{"compound": "trigonal InAuNiSn", "space_group": "No. 156", "system": "(11-20) biaxial strain, ε = -0.75%", "method": "GGA-PBEsol", "volume [Å³ per atom]": 19}
{"compound": "trigonal BeHg2Te3", "space_group": "No. 156", "method": "AK13", "remark": "doubtful", "mean electronic relative permittivity": 10.26, "long-wavelength refractive index (mean over directions)": 3.204}
{"compound": "tetragonal BeGaAlTe4", "space_group": "No. 82", "system": "(001) biaxial strain, ε = +0.8%", "method": "GGA-PBEsol", "theoretical smallest direct gap [eV]": 1.427}
{"compound": "hexagonal TaNi6Ga", "space_group": "No. 187", "method": "r²SCAN", "density of states within about 0.2 eV of the Fermi level [states/eV per atom]": 0.427}